Calculated properties

LAK on r²SCAN geometries run on amorphous In-Ga-Zn-O (In:Ga:Zn = 3:1:2), H atom (of a hydroxyl; nearest O at 0.965 and 2.83 Å; its O has Zn at 2.14 Å (which has 4 O), In at 2.22 Å (6 O), Zn at 2.23 Å (5 O)) at interstitial H (charge -1; as a hydroxyl; nearest metals Ga at 2.6 Å, In at 2.7 Å, In at 2.7 Å, Zn at 2.8 Å and Zn at 2.8 Å) (remark: such values missed their lab check, which had only other elements; a learned potential made the glass; metals trap two of the electrons, and in HSE06 such forms are almost never as stable as charge +1; includes a lasting rearrangement of the glass) finished: quadrupole coupling C_Q of ²H = 0.300 MHz, field-gradient asymmetry η = 0.02
r²SCAN+rVV10 run on amorphous phase of InGaZnO4, reaction Zn-O + HCl → Zn-Cl + H-O of one molecule with one Zn-O bond, at one 1.95 Å bond picked as typical, with the attacked Zn bonded to 4 O, and the leaving O to 2 Zn and 2 In at angles of 93°, 93° and 127° to the bond, before the molecule comes (remark: a learned potential made the glass) finished: Bader charge of the attacked Zn = 1.31 e, Bader charge of the leaving O = -1.27 e
RPBE on r²SCAN+rVV10 geometries run on a shorted capacitor of tetragonal (P4mm) BaTiO3 (001) between Pt(001) electrodes, 17 cation planes thick, ending in BaO, fcc Pt strained to fit the film, abrupt single-domain model, with Pb in place of all the outermost cations at its top interface, polarized toward the top interface (remark: not checked against measurements) finished: shift of the top interface's electron barrier from the stoichiometric interface's = -0.44 eV
rev-vdW-DF2 run on β-Si3N4(0001) (NH2: 6.0 nm⁻², NH: 6.0 nm⁻²), band of the rock of CH2 bonded to C and Si (mixed with the rock of CH2 bonded to two C; one mode per cell) at the reacting site after the step N-H* + Si(nPr)(OMe)3 → N-Si(nPr)(OMe)2* + MeOH, A_cell = 1.5 nm² (remark: not checked against measurements; the product may have lower forms) finished: infrared intensity (per cell, field normal to the surface) = 2.6 km/mol
HSE06 on r²SCAN geometries run on amorphous In-Ga-Zn-O (In:Ga:Zn = 5:1:6), O atom (bonded to 3 In and 1 Zn; 2.82 Å from the defect) at an O vacancy holding two H (charge 0; as two H on metals; the missing O was bonded to 4 Zn; nearest metals Zn at 1.9 Å, Zn at 1.9 Å, Zn at 1.9 Å, Zn at 2.2 Å and Ga at 3.5 Å) (remark: such values missed their lab check; a learned potential made the glass) finished: quadrupole coupling C_Q of ¹⁷O = -1.96 MHz
ωB97M-V//r²SCAN+rVV10 run on ZrO2(-111) (monoclinic, fluorinated surface, 18.0 F/nm²), ligand transfer F* + Ga(CH3)3 → CH3* + GaF(CH3)2, which hands CH3 to a top Zr atom (originally bonded to 5 F and 3 O), A = 1.33 nm² per surface cell (remark: r2SCAN+rVV10 missed its lab check on barriers; a lower path may exist; a more strongly bound state lies off this path; the starting site has a lower form; the surface is metastable, as it has a lower form) finished: overall barrier (largest rise from any state to a later one, desorption included) = 1.54 eV
r²SCAN on HSE06 geometries run on alpha-quartz SiO2, gallium–lithium defect pair (Ga_Si–Li_i), charge +1, spin 1/2, about C1 symmetry, nucleus: O with 1 Si at 1.70 Å and 1 Ga at 1.93 Å, with the most spin (remark: HSE06, which gave the structure, may spread the hole too far) finished: quadrupole coupling eQVzz/h of ¹⁷O = -10.2 MHz, net spin on the atom (in its Voronoi cell) = 0.691 electrons
DFT (r2SCAN) run on a-Ga-Zn-O (cation ratio Ga:Zn = 5:1), Ga atom (bonded to 4 O; 2.80 Å from the defect) at an O vacancy (charge 0; the missing O was bonded to 3 Ga; nearest metals Ga at 1.4 Å, Ga at 1.6 Å, Ga at 2.0 Å, Ga at 2.8 Å and Zn at 3.1 Å) (remark: such values missed their lab check; a learned potential made the glass) finished: quadrupole coupling C_Q of ⁷¹Ga = -25.1 MHz, field-gradient asymmetry η = 0.33
a mean-field microkinetic model on rev-vdW-DF2 (worse than guessing on published processes) run on atomic layer deposition (thermal) of nickel on Ni(111) from Ni(tmeda)Cl2 and then SiH(CH3)3, doses: 10 Pa for 2 s then 100 Pa for 10 s, with 5 s purges, tmeda: tetramethylethylenediamine (remark: this model missed its lab check; the model has no sink for the precursor's carbon, so any that stays limits growth; some by-products' volatility is assumed; no growth of Ni, with solid C favoured; that may be false, as this functional puts deposition too far uphill) finished: net Ni growth per cycle (100 °C) = 0.00 atoms/nm², net Ni growth per cycle (200 °C) = 0.00 atoms/nm², net Ni growth per cycle (300 °C) = 0.015 atoms/nm²
HSE06 on r²SCAN+rVV10 geometries run on HfO2:C in the monoclinic P21/c phase, C on 1.56% of the anion sublattice, compensating V_O on 1.56% of sites, relaxed lattice, Hf32CO62 simulation cell (remark: not checked against measurements) finished: highest filled level relative to the polar Pca21 phase's (aligned at the anions) = -0.03 eV, lowest empty level relative to the polar Pca21 phase's (aligned at the anions) = -0.15 eV
r²SCAN+rVV10 run on SnF4(001), ligand transfer F* + Hhfac → hfac* + HF, which hands hfac to a top Sn atom (originally bonded to 6 F), 1.65 nm² cell finished: Bader charge of the reacting Sn atom at the transition state = 2.85 e, Bader charge of the reacting F atom at the transition state = -0.79 e, Bader charge of the reacting H atom at the transition state = 0.74 e
r²SCAN on HSE06 geometries run on diamond cubic Si (space group Fd-3m, #227), sulfur–selenium defect pair (SSi–SeSi), charge +1, spin 1/2, about C3v symmetry, nucleus: Se with 3 Si at 2.41 Å, part of the defect, 4.19 Å from the atom with the most spin (remark: probably depends on the cell's size; sensitive to the k-mesh) finished: net spin on the atom (in its Voronoi cell) = 0.016 electrons
r²SCAN on HSE06 geometries run on 4H-SiC, chlorine–fluorine defect pair (Cl_C–F_i), 4H polytype, charge +1, spin 1/2, on the hexagonal site of C, about C1 symmetry, nucleus: Si with 3 C at 1.83 to 1.84 Å, 1 Cl at 2.55 Å and 1 Si at 2.63 Å, with the most spin finished: net spin on the atom (in its Voronoi cell) = 0.311 electrons
r²SCAN + T-matrix and Boltzmann transport run on monoclinic HfO2 (space group P21/c), interstitial C, neutral, 1e20 defects/cm³ (remark: this method missed its lab check; the host's anharmonic force constants fit less well than usual; its structure depends on the supercell's size) finished: mean phonon-defect scattering rate (1.5 THz) = 2.3 ns⁻¹, mean phonon-defect scattering rate (2 THz) = 6.6 ns⁻¹, mean phonon-defect scattering rate (3 THz) = 41 ns⁻¹, mean phonon-defect scattering rate (4 THz) = 65 ns⁻¹, mean phonon-defect scattering rate (6 THz) = 97 ns⁻¹, mean phonon-defect scattering rate (8 THz) = 110 ns⁻¹
PBEsol on rescaled r²SCAN geometries run on HfSi2 (space group Cmcm, #63), free-standing [100] nanowire (d = 0.47 nm), wire stoichiometry HfSi3, 4 atoms in the 1D unit cell (remark: this method missed its lab check on elements' work functions) finished: work function = 4.31 eV
DFT (PBEsol) run on W (space group Im-3m, #229), random substitution of tungsten by chlorine, c = 12.0/100 per lattice site (remark: the lattice partly rebuilt itself on relaxing) finished: density of states at the Fermi level = 0.50 states/(eV atom)
DFT (r2SCAN) run on amorphous Ga-Zn oxide (Ga:Zn = 2:1), O atom (of a hydroxyl; neighbours Ga at 1.92 Å (which has 4 O), Ga at 1.94 Å (5 O); H at 0.990 Å; 0.99 Å from the defect) at interstitial H (charge +1; as a hydroxyl; nearest metals Ga at 2.4 Å, Ga at 2.4 Å, Ga at 2.6 Å, Ga at 2.9 Å and Ga at 2.9 Å) (remark: not checked against measurements; a learned potential made the glass; includes a lasting rearrangement of the glass; without the cell's charged background, about 0.2 eV higher per unit of positive charge; with the core hole its sign may differ) finished: initial-state O 1s binding-energy shift (relative to its element's mean in the defect-free film) = 0.87 eV, initial-state O 1s binding-energy shift (relative to the same atom without the defect) = 1.12 eV
DD-RSH-CAM run on CuAu-I GaAlAs2, Br on As's site, an ordered alloy (remark: a charge may not be stable) finished: emission width at 300 K (hole capture at charge +1) = 0.38 eV
ωB97M-V/SMD//B3LYP-D4 run on aqueous cleavage of the Si-N bond of Si(NHSiH3)3-NH2 (a cluster model of silicon nitride) by the HO2⁻ anion with its O-O bond intact, with 3 extra explicit water molecules and 1 M etchant, via an associative route (remark: this method missed its lab check; the change with temperature is unreliable; ωB97M-V's Si-N barriers are far below those from measured etch rates) finished: Gibbs energy barrier at 80 °C (largest rise from the reactants or any minimum reached first) = 57.0 kJ/mol, log10 of the Eyring rate per bond in s⁻¹ (80 °C, 1 mol/L of etchant) = 4.4
DFT (r2SCAN) run on V2AlC (space group P6_3/mmc, #194), indium substituting for aluminum (In_Al) finished: magnetic moment of In = 0 μB, relaxation volume = 5.8 Å³, shortest In-V distance = 2.76 Å, shortest In-Al distance = 2.93 Å
rev-vdW-DF2 on r²SCAN+rVV10 geometries run on one H atom on free-standing monolayer 1H-WS2 with two S vacancies, one in each face and as close as they can be (remark: barely checked against measurements) finished: binding energy (at its deepest site, against the free atom, positive if bound) = 2.51 eV, energy relative to ½ H2 (at its deepest site) = -0.09 eV, energy relative to an adatom on the pristine sheet (at its deepest site) = -1.97 eV
rev-vdW-DF2 run on loss of one H atom from adsorbed CH3CH(CH3)NH2 to the surface, forming CH3CH(CH2)NH2* and H*, on Al-terminated NiAl(100) finished: C-H distance in the transition state (breaking bond) = 1.43 Å, magnitude of the transition state's imaginary frequency (rigid slab) = 1307 cm-1, net Bader charge on the adsorbate in the transition state = -0.79 e, zero-point correction to the forward barrier = -0.19 eV
DFT (r2SCAN) run on a Ga vacancy near the interface of pseudomorphic Al0.25Ga0.75N on GaN(0001), 6.1 Å into the Al0.25Ga0.75N from interface 2, the N face, (000-1), of GaN against Al0.25Ga0.75N, at a site bonded to 4 N (remark: one site in one model; the defect moves or rebonds away from this site; includes a wider rearrangement of the stack; a broken-symmetry spin state; the same calculation in HSE06 missed its lab check) finished: effective correlation energy U (charge +1) = 0.34 eV
r²SCAN+rVV10 run on hydroxyl-terminated α-Al2O3(0001) at a bridging OH coverage of 15.3 nm⁻², P atom (in a molecule with no bond to the surface; bonded to 3 O and C) of intact adsorbed BuPO3H2, coverage = 0.73/nm2 finished: shortest bond length P-O = 1.50 Å, longest bond length P-O = 1.58 Å, bond length P-C = 1.79 Å, height above the adsorbate-free surface's top heavy atom = 2.9 Å
r²SCAN+rVV10//rev-vdW-DF2 run on reaction TaCp(CO)3* → Ta(CO)3* + (Cp)* on N-terminated ε-TaN(10-11) (remark: the same calculation in rev-vdW-DF2 missed its lab check) finished: activation barrier from the adsorbed reactant = 0.40 eV
RPBE//rev-vdW-DF2 run on dissociation of adsorbed SiH2I2 into adsorbed SiHI2 and H on the Br-covered, Si-terminated NbSi2(10-12) surface (6.5 Br nm⁻²), lateral cell area: 1.53 nm² (remark: the surface itself rearranges; the layer rearranges into a higher form than its reference, and a lower one may exist; the barrier may be far too high, as the top wasn't joined to the reactant; no saddle, as the path falls straight to the products; the reactant is unbound in this method, so this means little) finished: energy of the proposed path's top above the adsorbed reactant = 2.21 eV
r²SCAN on r²SCAN+rVV10 geometries run on freestanding (001)-oriented ZrO2 thin film 6 cation layers thick, cut from the ferroelectric orthorhombic Pca2_1 phase, P along c, 1×2 supercell, 2 × (OH⁻ on the P+ face, H⁺ on the P− face), 1 Al_Zr and 1 F_O per 53 Å² cell, dopants in the surface cation layer of the P+ face (remark: the same calculation in r2SCAN+rVV10 missed its lab check; includes a rearrangement of a face with the dopants in the middle) finished: segregation energy from the film's middle (negative if favorable) = -0.919 eV per Al
DFT (r2SCAN) run on cubic Y2O3 (space group Ia-3, #206), fluorine–silicon defect pair (FO–SiY), charge -1, C1 symmetry, local vibrational mode: the 2nd highest of 2, mainly a stretch of O-Si finished: share of the mode's kinetic energy (on an O 1.72 Å from the defect's Si) = 0.63, share of the mode's kinetic energy (on the defect's Si) = 0.26, share of the mode's kinetic energy (on an O 1.71 Å from the defect's Si) = 0.02, angle of the motion from a ⟨110⟩ direction (for the defect's Si) = 19 degrees
r²SCAN+rVV10//rev-vdW-DF2 run on MoO2Br2* → MoOBr2* + O* on the Si-terminated tetragonal MoSi2(112) surface with 6.5 CH3/nm² preadsorbed, lateral cell area: 1.24 nm² (remark: the same calculation in rev-vdW-DF2 missed its lab check on clean surfaces' barriers; the layer has a lower arrangement that the search missed; the saddle has no imaginary mode on a rigid slab; the surface itself rearranges; the layer rearranges into a higher form than its reference, and a lower one may exist; may include a further rebuilding of the surface) finished: energy of the transition state relative to the gas-phase reactant = -1.65 eV, energy of the transition state less that on the clean surface, both relative to the gas = 1.67 eV
rev-vdW-DF2//r²SCAN+rVV10 run on beta-ZrF4 (100), ligand transfer F* + HCOOH → HCOO* + HF, which hands HCOO to a top Zr atom (originally bonded to 6 F), A = 1.54 nm² per surface cell (remark: r2SCAN+rVV10 missed its lab check on barriers; the saddle may be that of another motion) finished: activation barrier (from the adsorbed state) = 1.27 eV, transition-state energy (relative to the separated reactants) = -0.05 eV, reverse barrier (from the adsorbed products) = 0.07 eV
DFT (r2SCAN) run on rutile SnO2, tin vacancy (VSn), spin magnetic moments of 1 and 0 μB in charge states -3 and -4, respectively (remark: an unsure charge correction; such barriers missed their lab check, and real ones can be far lower) finished: classical capture barrier from the configuration-coordinate curves (electron capture at charge -3) = 0.05 eV
HSE06 on r²SCAN geometries run on a-In-Ga-O (cation ratio In:Ga = 1:5), O atom (bonded to 1 In and 3 Ga; 2.39 Å from the defect) at an O vacancy (charge 0; the missing O was bonded to 1 In and 2 Ga; nearest metals In at 1.4 Å, Ga at 1.5 Å, Ga at 2.5 Å, In at 3.4 Å and Ga at 3.6 Å) (remark: such values missed their lab check; a learned potential made the glass) finished: quadrupole coupling C_Q of ¹⁷O = 3.96 MHz